Q: What does r2SCAN give for a substitutional Sr impurity at the Hf site next to a substitutional Sn impurity at the Hf site in baddeleyite-type hafnium oxide (charge -2)?
A: The Bader charge of O (one atom 3.1 Å from the defect's centre) is -1.34 e, the Bader charge of O (one atom 3.2 Å from the defect's centre, the lower in value of 2 sorts there) is -1.35 e, the Bader charge of O (mean over 2 atoms 3.2 Å from the defect's centre, the higher in value of 2 sorts there) is -1.29 e, the Bader charge of O (one atom 3.3 Å from the defect's centre) is -1.32 e, the Bader charge of O (one atom 3.5 Å from the defect's centre) is -1.34 e and the Bader charge of O (mean over 2 atoms 4.0 Å from the defect's centre) is -1.35 e.

Q: What does r2SCAN on r2SCAN+rVV10 geometries give for an O atom (bonded to H and C; donating an H bond to O) of intact adsorbed acetic acid on In2O3(111) (bixbyite, clean surface) (coverage 0.56 per nm²) (remark: at best metastable, as a reacted form is lower)?
A: The Bader charge of O (ground state) is -1.20 e, the Bader charge of O (with the core hole, counting its charge) is -0.75 e and the adsorbate's gain of Bader electrons with the core hole (which overstates the charge transfer) is 0.27.

Task: estimate the r2SCAN on r2SCAN+rVV10 geometries result for an O atom (bonded to H and C, and to 2 Ta of the surface) of intact adsorbed acetic acid on clean Ta(110) (coverage 0.81 per nm²) (remark: at best metastable, as a reacted form is lower).
Answer: Bader charge of O (ground state) -1.29 e, Bader charge of O (with the core hole, counting its charge) -0.89 e and adsorbate's gain of Bader electrons with the core hole (which overstates the charge transfer) 0.59

Q: What does r2SCAN give for H in an interstitial position next to a substitutional Si impurity at the La site in hexagonal lanthanum oxide (P-3m1) (charge 0, atom: O with 1 Si at 1.65 Å and 3 La at 2.67 to 2.75 Å, 1.6 Å from the defect)?
A: The Bader charge of O (ground state) is -1.56 e and the change in the Bader charge of O (from the perfect crystal) is -0.20 e.

Task: estimate the r2SCAN result for a substitutional Ta impurity at the Hf site next to a substitutional C impurity at the O site in ordered Hf0.5Zr0.5O2 (Pc) (polar orthorhombic phase, Hf and Zr in alternate (001) planes, charge -1, on the O site with 2 Hf at 2.12 to 2.24 Å and 2 Zr at 2.15 to 2.26 Å).
Answer: Bader charge of O (one atom 3.9 Å from the defect's centre) -1.33 e, Bader charge of O (one atom 4.7 Å from the defect's centre) -1.33 e and Bader charge of O (one atom 4.9 Å from the defect's centre) -1.32 e

Q: What does r2SCAN on r2SCAN+rVV10 geometries give for an O atom (in C4H9O; bonded to C, and to 2 Mo of the surface) of reacted Hf(OtBu)4 (split into C12H27HfO3 (on O) and C4H9O (on Mo)) on O-covered Mo(110) (0.50 ML, threefold sites, 2×1) (coverage 0.55 per nm²) (remark: other products may be lower)?
A: The Bader charge of O (ground state) is -1.12 e, the Bader charge of O (with the core hole, counting its charge) is -0.73 e and the adsorbate's gain of Bader electrons with the core hole (which overstates the charge transfer) is 0.51.

Task: estimate the r2SCAN on r2SCAN+rVV10 geometries result for a surface O atom (bonded to H and 2 Zr, and to Hf of the adsorbate; 0.2 Å above the adsorbate-free surface's top heavy atom) beside the adsorbed product of the step O-Hf(C5H5)(NMe2)2* + H2O → O-Hf(C5H5)(NMe2)(OH)* + HNMe2 (earlier: HfCp(NMe2)3 binds at O-H and loses NMe2 as HNMe2) on hydroxylated monoclinic ZrO2 (001) facet with 7.5 μ-OH groups per nm² (coverage 0.93 per nm²) (remark: the product may have lower forms).
Answer: Bader charge of O (ground state) -1.36 e and Bader charge of O (with the core hole, counting its charge) -0.85 e

Task: estimate the r2SCAN result for interstitial O next to a substitutional Zr impurity at the Y site in C-type yttrium oxide (charge -1, on the Y site with 6 O at 2.25 to 2.33 Å, atom: O with 1 Zr at 2.06 Å, 3 Y at 2.26 to 2.29 Å and 4 O at 2.51 to 2.65 Å, part of the defect).
Answer: Bader charge of O (ground state) -1.36 e and change in the Bader charge of O (from the perfect crystal) 0.11 e

Task: estimate the r2SCAN on r2SCAN+rVV10 geometries result for an O atom (bonded to C, and to Ta of the surface) of intact adsorbed acetone on bare cubic TaN(100), distorted (coverage 0.65 per nm²) (remark: the thin slab distorts; the surface is metastable, as it has a lower form).
Answer: Bader charge of O (ground state) -1.07 e, Bader charge of O (with the core hole, counting its charge) -0.69 e and adsorbate's gain of Bader electrons with the core hole (which overstates the charge transfer) 0.57

Q: What does r2SCAN on r2SCAN+rVV10 geometries give for an O atom (in C4FeO4; bonded to C; O-C 1.14 Å; one of 2 alike) of the adsorbed product of the step Fe(CO)5 → Fe(CO)4* + CO on α-cristobalite SiO2(101) slab with single (Q3) silanols at a coverage of 4.9 nm⁻² (coverage 0.61 per nm²) (remark: the product may have lower forms)?
A: The Bader charge of O (ground state) is -1.12 e and the range of the initial-state O 1s shifts over the like atoms (highest less lowest) is 0.18 eV.

Q: What does r2SCAN on r2SCAN+rVV10 geometries give for an O atom (bonded to H and C, and to Ti of the surface) of intact adsorbed EtOH on bare TiO2 anatase (101) surface (coverage 0.86 per nm²)?
A: The Bader charge of O (ground state) is -1.21 e, the Bader charge of O (with the core hole, counting its charge) is -0.75 e and the adsorbate's gain of Bader electrons with the core hole (which overstates the charge transfer) is 0.15.

Task: estimate the r2SCAN on r2SCAN+rVV10 geometries result for an O atom (in O3Ru; bonded to Ru, and to In of the surface) of reacted RuO4 (split into O3Ru (on In and P) and O (on In and P)) on clean InP(110) surface (coverage 0.68 per nm²) (remark: other products may be lower).
Answer: Bader charge of O (ground state) -0.81 e

Q: What does r2SCAN give for interstitial O next to a substitutional Ti impurity at the Ga site in beta-gallium oxide (C2/m) (charge +1, on the Ga site with 6 O at 1.94 to 2.07 Å and the O site with 3 Ga at 1.84 to 1.94 Å, atom: O with 1 O at 1.50 Å, 1 Ti at 2.00 Å and 1 Ga at 2.08 Å, part of the defect)?
A: The Bader charge of O (ground state) is -0.62 e.

Q: What does r2SCAN on r2SCAN+rVV10 geometries give for a surface O atom (bonded to H and 2 Al, and to Ga of the adsorbate; donating 2 H bonds to O; 0.1 Å above the adsorbate-free surface's top heavy atom) beside the adsorbed product of the step O-H* + GaEt3 → O-GaEt2* + C2H6 on hydroxylated α-Al2O3(0001) termination with 15.3 μ-OH/nm² (coverage 0.73 per nm²) (remark: the product may have lower forms)?
A: The Bader charge of O (ground state) is -1.48 e and the Bader charge of O (with the core hole, counting its charge) is -0.93 e.

Task: estimate the r2SCAN result for an additional O atom in a-Ir45Ta55 (in one cell, at the most stable site, with nearby atoms Ta 2.10, Ta 2.12, Ta 2.16, Ta 2.23, Ta 2.50 Å away) (remark: a most stable site has a host atom moved to another place, and a lower one may have been missed; a learned potential made the glass).
Answer: Bader charge of O -1.35 e, rough partial volume of O 4.1 Å³ and largest displacement of a host atom (one of Ir) 3.25 Å

Task: estimate the r2SCAN on r2SCAN+rVV10 geometries result for an O atom (in C5O5W; bonded to C; O-C 1.14 Å; one of 3 alike) of the adsorbed product of the step W(CO)6 → W(CO)5* + CO* on clean Ir(111) (coverage 0.98 per nm²) (remark: the product may have lower forms).
Answer: Bader charge of O (ground state) -1.12 e, Bader charge of O (with the core hole, counting its charge) -0.72 e, adsorbate's gain of Bader electrons with the core hole (which overstates the charge transfer) 0.86 and range of the initial-state O 1s shifts over the like atoms (highest less lowest) 0.12 eV